Computed values

With ωB97M-V/SMD//B3LYP-D4, we obtain for the aqueous oxidation of the Ge-H bond of Ge(SiH3)(OH)2-H (a cluster model of SiGe) by H2O2 (3 further explicit waters, etchant at 1 mol/L, multistep oxidation) (remark: this method missed its lab check; the change with temperature is unreliable; ωB97M-V's barriers for Ge and SiGe are far above those from measured etch rates) a Gibbs free energy of activation ΔG‡ at 80 °C for the greatest climb from the reactants or any previously reached minimum of 159.7 kJ/mol and a log10 of the Eyring rate constant per bond (s⁻¹) at 80 °C and 1 M etchant of -10.7. With HSE06 at r2SCAN's lattice, we obtain for the H_i–V_O center in α-quartz GeO2 [P3121, no. 152] (charge -1, C2 symmetry, local vibrational mode: the 3rd highest of 4, mostly of atoms other than the defect's H, in a phonon gap) (remark: its lab check passed, but had no case like this; the structure may be metastable in r2SCAN) a harmonic vibrational wavenumber of 420 cm^-1. With DFT-r2SCAN, we obtain for an In atom (bonded to 5 O; 3.97 Å from the defect) at an O vacancy holding one H (charge -1; as H on metal; the missing O was bonded to 2 In, 1 Ga and 1 Zn; nearest metals In at 1.7 Å, Zn at 2.2 Å, Ga at 2.3 Å, In at 3.1 Å and Ga at 3.4 Å) in amorphous In-Ga-Zn oxide (In:Ga:Zn = 2:3:1) (remark: such values missed their lab check, which had only other elements; a learned potential made the glass; it may ionize in a larger cell; metals trap two of the electrons, and in HSE06 such forms are almost never as stable as charge +1; the sign means little, as η is near 1) a C_Q(¹¹⁵In) of 219 MHz and a quadrupole asymmetry parameter η of 0.93. Calculations on the Si_La–N_O center in hexagonal La2O3 (charge +1, spin 1/2, on the O site with 6 La at a mean 2.73 Å, about Cs symmetry, nucleus: La with 6 O at 2.39 to 2.73 Å and 1 N at 2.41 Å, 2.41 Å from the atom with the most spin) with DD-PBE0 on HSE06 geometries (remark: this charge is never the stable one) yield a net spin within the atom's Voronoi cell of 0.060 electrons. With HISS, we obtain for Au on Ga's site in β-Ga2O3 [C2/m] (on the Ga site with 6 O neighbours at a mean 2.00 Å, net spin 0 μB at charge +2 and 1 μB at charge +1) (remark: such values missed their lab check) an E_rel (q = +2, from the q = +1 geometry) of 1.45 eV, a Huang–Rhys factor for lattice relaxation after the charge-state change +1 → +2, evaluated in charge state +2 of 26, an effective phonon energy at charge +2, +2/+1 configuration coordinate of 51 meV, an E_rel (q = +1, from the q = +2 geometry) of 1.45 eV, a Huang–Rhys factor for lattice relaxation after the charge-state change +2 → +1, evaluated in charge state +1 of 32 and an effective phonon energy at charge +1, +2/+1 configuration coordinate of 41 meV. With harmonic transition-state theory on r2SCAN+rVV10//rev-vdW-DF2, we obtain for the fragmentation of adsorbed CH3NC(CH3)NCH2 into CH3CNCH3 and CH2N adspecies on Al-terminated Ni2Al3(10-11) (remark: the same calculation in rev-vdW-DF2 missed its lab check on barriers; a much lower path may exist) a log10(k_f/s⁻¹) at 200 °C of -2.1, a log10(k_f/s⁻¹) at 300 °C of 0.5, a log10(k_f/s⁻¹) at 400 °C of 2.3, a log10 k_b (s⁻¹ per site, unit coverages) at 300 °C of -3.4 and a log₁₀ of the surface reaction probability per collision from the gas phase at 300 °C of 0.0. With r2SCAN+rVV10, we obtain for an O vacancy near the interface of amorphous Al2O3 on monolayer WSe2 (site in the amorphous Al2O3 film, 1.7 Å off interface 1, CN = 3 (Al)) (remark: one site in one model; a metastable level in HSE06; not converged with the cell's size; a lower structure may be missing; the same calculation in HSE06 missed its lab check) a +2/+1 transition energy above the valence-band top of single-layer WSe2 of 0.01 eV. With PBEsol on rescaled r2SCAN geometries, we obtain for (100) cleavage through a layer of substitutional Mo on Cu sites in Cu [Fm-3m, no. 225] (Mo areal density 3.92 nm⁻², i.e. 1 per 4 in-plane primitive cells, uncharged cell, interlayer spacing 1.79 Å at the cut) (remark: not checked against measurements; may be of another magnetic state) a Griffith work of fracture after relaxation (both fracture surfaces together) of 4.02 J/m². Calculations on the band of the bend of OH bonded to Si (mixed with the Si-O stretch of OH bonded to Si; motion of the slab's own bonds; the higher in wavenumber of 2 such; one mode per cell) at the reacting site before the step O-MoOCl3* + NH3 → O-MoOCl2(NH2)* + HCl (earlier: MoOCl4 binds at O-H and loses Cl as HCl) on α-cristobalite SiO2(101) surface with 4.9 single silanol groups per nm² (in-plane cell area of 1.6 nm²) with DFT-PBEsol (remark: not checked against measurements; rough, from few k-points) yield an in-plane IR intensity per cell (x + y) of 37 km/mol. Calculations on randomly placed Sb atoms on Ta sites in Ta [Im-3m] (12.0 per 100 lattice sites) with r2SCAN on PBEsol geometries yield an approximate Ta share of the projected DOS at the Fermi level of 98 % and an approximate Sb share of the projected DOS at the Fermi level of 2 %. With DFT-HSE06, we obtain for C on N's site next to a vacancy of N in Si2N2O [Cmc21] (in its lowest form at each charge) (remark: the pair may not be bound; the supercell may bias an open shell's anisotropy; not checked against measurements) a CTL (-1/-2) referenced to the valence band edge, cell volume changed hydrostatically by -1.5% of 4.498 eV, a CTL (-1/-2) referenced to the valence band edge, cell volume changed hydrostatically by +1.5% of 4.364 eV, a thermodynamic transition level ε(-1/-2) relative to the valence band maximum under -2% biaxial strain in the (001) plane of 4.547 eV, a thermodynamic transition level ε(-1/-2) relative to the valence band maximum under +2% biaxial strain in the (001) plane of 4.431 eV, a (-1/-2) charge transition level above the VBM at -1% strain under uniaxial stress along [100] of 4.466 eV and a (-1/-2) charge transition level above the VBM at +1% strain under uniaxial stress along [100] of 4.382 eV. Calculations on Hf0.5Zr0.5O2 in the centrosymmetric, antipolar orthorhombic Pbca structure (coherent with the (101) plane of the polar phase at -1% biaxial strain, in its own most stable orientation, one SQS supercell (Hf16Zr16O64)) with r2SCAN+rVV10 yield a mean Hf charge state from Bader partitioning, positive for electron loss of 2.73 e, a mean Zr charge state from Bader partitioning, positive for electron loss of 2.69 e and a mean O charge state from Bader partitioning, positive for electron loss of -1.35 e.